Calculations on CdFO2Sb (P2_1/m, No. 11) (biaxially strained by +1% in the (100) plane) with SevenNet-l3i5+D3(BJ) (machine-learned potential) yield a cell volume per atom of 15.7 Å³ per atom.
Calculations on InPdTiZr (P4mm, No. 99) with MACE-MPA-0 (machine-learned potential) yield a cell volume per atom of 18.9 Å³ per atom.
With r2SCAN+D3(BJ), we obtain for AlSeI (C2/m) a cell volume per atom of 32.3 Å³ per atom.
Calculations on As2BGa2Sb (P3m1, No. 156) with r2SCAN yield a cell volume per atom of 21.2 Å³ per atom.
Calculations on AlOSc2Ti (P4/mmm, No. 123) with SevenNet-0 (machine-learned potential) (remark: doubtful: it relaxed to a cell whose proportions differ from the given one's by over 8%) yield a cell volume per atom of 16.0 Å³ per atom.
Calculations on Ga4O12Sb3Sc (P2, No. 3) with PBEsol yield a cell volume per atom of 12.9 Å³ per atom.
Calculations on Au4Ba2GaIn2Zn (C222, No. 21) (biaxially strained by -1% in the (001) plane) with HSE12s yield a cell volume per atom of 25.0 Å³ per atom.
Calculations on AuIn2SbTe2 (I-4m2, No. 119) with LAK yield a cell volume per atom of 36.1 Å³ per atom.
Calculations on MgMnNi4Au2N2 (I4/mmm) with HSE06 (remark: not the ground state; doubtful) yield a cell volume per atom of 12.1 Å³ per atom.
Calculations on CuOSc2Zr (P4/mmm, No. 123) with MS2 yield a cell volume per atom of 16.2 Å³ per atom.
Calculations on ordered HgS0.25Te0.5Se0.25 (Cm, No. 8) with r2SCAN yield a cell volume per atom of 31.5 Å³ per atom.
Calculations on Cd3S2Te4Zn3 (Cm, No. 8) (biaxially strained by +1.5% in the (001) plane) with r2SCAN+D3(BJ)-ATM yield a cell volume per atom of 28.6 Å³ per atom.
With MACE-MPA-0 (machine-learned potential), we obtain for GaOPS3 (P1, No. 1) a cell volume per atom of 21.9 Å³ per atom.
With SevenNet-l3i5 (machine-learned potential), we obtain for C5Si3Ta2 (P3m1, No. 156) (-0.75% axial strain in the [0001] direction) a cell volume per atom of 11.9 Å³ per atom.
With MACE-MPA-0 (machine-learned potential), we obtain for ordered Ru2NiAl0.5In2.5 (I4/mmm, No. 139) a cell volume per atom of 16.0 Å³ per atom.
Calculations on Au4CdSc (F-43m, No. 216) with PBEsol yield a cell volume per atom of 18.8 Å³ per atom.